| compound | system | theory | remark | result |
|---|---|---|---|---|
| InGaZnO4 (amorphous, low density, 4.75 g/cm³) | O atom (bonded to 2 Ga and 1 Zn; 2.74 Å from the defect) at an O vacancy (charge 0; the missing O was bonded to 1 In, 1 Ga and 1 Zn; nearest metals In at 1.5 Å, Zn at 1.7 Å, Ga at 2.7 Å, Zn at 2.9 Å and Zn at 3.5 Å) | r2SCAN | not checked against measurements; a learned potential made the glass; includes a lasting rearrangement of the glass; with the core hole its sign may differ | ΔEB(O 1s, initial state) with respect to the pristine-film O average 0.40 eV; defect-induced initial-state shift in the O 1s binding energy of the same atom 0.10 eV |
| methylated amorphous SiO2 (a model of SiOCH), with 2.8 Si-CH3 and 1.4 OH per nm² | reaction O-[C3H9Si]* + Ru(acac)3 → O-Ru(acac)2* + [C3H9Si]acac (Ru(acac)3 = tris(acetylacetonato)ruthenium) at a full inhibitor layer of (dimethylamino)trimethylsilane (bound by SiMe3(NMe2) + H* → SiC3H9* + C2H7N; 0.7 per nm²), 1.45 nm² cell, gas at 10 Pa | transition-state theory on rev-vdW-DF2//r2SCAN+rVV10 | not checked against measurements; a higher saddle may lie on the way; crowded by its periodic images; from a constrained structure, not a true saddle; one patch of a glass that a learned potential made; the slab may have a lower form; with estimated vibrations | log10 of the rate constant from the adsorbed state in s⁻¹ at 250 °C -17.2 |